crystal	symmetry	system	theory	result
Hf3ZrO8	P-4m2	+0.8% biaxial strain in the (100) plane	DFT (PBEsol)	atomic volume 11 Å^3/atom
In₈Te₃Se₃S₂	P3m1	-	PET-OMat-S+D3(BJ) (machine-learned potential)	isotropic shear modulus μ (Hill approximation) 13.34 GPa; polycrystalline Young's modulus (Hill) 34.51 GPa; C11 58.05 GPa; C12 21.75 GPa; C13 14.25 GPa; C33 40.41 GPa
Sr₂HfTiO₆	P4/mmm	-	DFT (PBEsol)	lattice parameter a 5.644 angstrom; unit-cell edge length c 4.023 angstrom; crystallographic density D_x 6.448 g/cm^3; average nearest-neighbour interatomic distance 2.137 angstrom; shortest bond length from O to its first coordination sphere 1.939 angstrom; d_max from O to its first coordination shell 2.052 angstrom
V₂IrNiSi₂	R3m	-	DFT (PBE)	net magnetization 0.2 Bohr magnetons per atom